PdNi6 [Immm]
functional: MEAM (force field)
lowest optical phonon at the zone centre (negative if imaginary): 88.85 cm⁻¹

rubidium lithium cobalt oxide (RbLi7Co2O6) [C2/m, #12]
functional: PBE+U
volume: 12 Å³ per atom